Computed values

MgLa3Al in Cmcm, (001) slab, 5.4 Å thick layer / PET-OMat-S (machine-learned potential) / γ_surf 0.69 J/m^2
BaPdGa in P213, (110) surface, 9.6 Å film / hybrid DFT (HSE06) / computed band-gap energy 0.00 eV
HfAu2Zn in Fm-3m, (110) slab, 9.2 Å thick layer / WC / WF 4.63 eV
ordered Mg0.4Zn0.6S0.2Se0.8 in R3m, point defect Ag_Mg (site 2 of 2), 1 out of 8 / hybrid DFT (HSE06) (remark: doubtful: the run may have ended in a false, metastable or unconverged electronic or spin state) / computed max. energy gap near EF 2.346 eV / computed E_gap (HOMO-LUMO) 0.000 eV / total spin magnetic moment of the cell 0.000 μ_B / largest local magnetic moment (spin contribution) 0.000 μ_B
RuAl2 in I4/mmm / r²SCAN+D3(BJ) / computed E_gap (HOMO-LUMO) 0.000 eV
Mg4LaIr2 in P42/mnm / hybrid DFT (HSE06) / average DOS within approximately ±0.4 eV of the Fermi level 0.303 states/eV per atom
TaMoRuCoRh4 in Amm2 / SOGGA / computed band-gap energy 0.00 eV
ScOBr, point defect Zr_Sc in a sheet, 1 out of 8 / HSEsol (remark: doubtful) / electron affinity (EA) 3.25 eV
Nb7Ru in I4/mmm, (100) slab, 9.1 Å thick layer / HSE12s / average DOS within approximately ±0.2 eV of the Fermi level 0.806 states/eV per atom
Zr3Au in P4/mmm, Li substituting for Au, 1 in 8 / DFT (r2SCAN) / average DOS within approximately ±0.4 eV of the Fermi level 0.817 states/eV per atom
Cr2AgS4 in C2/m / hybrid DFT (HSE06) / computed band-gap energy 0.00 eV
Au6Ag5Ge in Immm, (001) surface, 6.1 Å film / r²SCAN+SOC / average DOS within approximately ±0.2 eV of the Fermi level 0.299 states/eV per atom
Zr2TiN2 in C2/m / optPBE-vdW / average DOS within approximately ±0.4 eV of the Fermi level 0.454 states/eV per atom
ordered Cd0.4Hg0.2Zn0.4Te in Cm / DFT (r2SCAN) / computed max. energy gap near EF 0.683 eV / computed E_gap (HOMO-LUMO) 0.683 eV
TaW3S7Te in P1, point defect I_S (site 3 of 7), 1 out of 14 / r²SCAN+rVV10 (remark: doubtful: it includes the strain energy of another functional's geometry) / substitution energy E_sub 0.87 eV
HfCl2Br2 in P2/c / DFT (LDA) / computed band-gap energy 3.21 eV
Mg2RhAl4Ge2 in C2/m, neutral point defect Rh_i, 36-site supercell / hybrid DFT (HSE06) / average DOS within approximately ±0.4 eV of the Fermi level 0.150 states/eV per atom
CsRbO in R3m / DFT (LDA) / computed band-gap energy 0.58 eV
PtAgCu2 in I4/mmm, (100) slab, 4.0 Å thick layer / hybrid DFT (HSE06) / computed band-gap energy 0.00 eV
Ti6Ge2Si in P31m, As substituting for Si, 1 in 6 / DFT (LDA) (remark: doubtful: it includes the strain energy of another functional's geometry) / substitution energy E_sub -0.80 eV
Zr4NiGa in I422, Zn substituting for Ni, 1 in 4 / hybrid DFT (HSE06) / average DOS within approximately ±0.4 eV of the Fermi level 0.825 states/eV per atom
CoRh4 in I4/m / hybrid DFT (HSE06) / average DOS within approximately ±0.4 eV of the Fermi level 0.701 states/eV per atom / DOS spin polarization near EF 3.86 % / largest local magnetic moment (spin contribution) 2.538 μ_B
CdIn2SeTe3 in P1, neutral Te-on-Cd antisite, 35-atom cell, from the pure elements / optB88-vdW (remark: doubtful: it includes the strain energy of another functional's geometry) / E_form 2.17 eV
Rh2Pt7 in P-31m, (10-10) slab, 16.5 Å thick layer / hybrid DFT (HSE06) / average DOS within approximately ±0.2 eV of the Fermi level 1.220 states/eV per atom